Simulation summary

formula & symmetry & system & method & electron affinity [eV] \\
\hline
In$_2$STe$_2$ & Imm2, no. 44 & (100) surface, 6.5-Å-thick slab & r2SCAN+D4 & 4.10 \\